At the r2SCAN+rVV10 level, InTa2S4 [Pmm2] shows an average volume per atom of 21 Å3/atom.
At the r2SCAN+rVV10 level, KSr5Pt6 [P-6m2] shows an average volume per atom of 27 Å3/atom.
According to r2SCAN+rVV10, samarium oxyiodide [P4/nmm] has an average volume per atom of 25 Å3/atom.
According to r²SCAN, ReOs [Pmma] has an average volume per atom of 14 Å3/atom.